{"compound": "cobalt diarsenide (CoAs2)", "space_group": "P2_1/c", "system": "-0.5% uniaxial strain along [010]", "method": "DFT (r2SCAN)", "d_max from Co to its first coordination shell [Å]": 2.398, "mean ε_trans [%]": 0.081}
{"compound": "NiCo3Rh2Ti2", "space_group": "Fmmm", "system": "+2.4% uniaxial strain along [001]", "method": "DFT (r2SCAN)", "d_max from Co to its first coordination shell [Å]": 2.619, "mean ε_trans [%]": -0.737}
{"compound": "CoHf2N", "space_group": "Cmcm", "system": "-2.4% uniaxial strain along [010]", "method": "DFT (r2SCAN)", "d_max from Co to its first coordination shell [Å]": 2.841, "mean ε_trans [%]": 0.765}
{"compound": "PtCoSe4", "space_group": "P2/m", "system": "-3% uniaxial strain along [010]", "method": "r2SCAN+rVV10", "d_max from Co to its first coordination shell [Å]": 2.370, "mean ε_trans [%]": 1.100}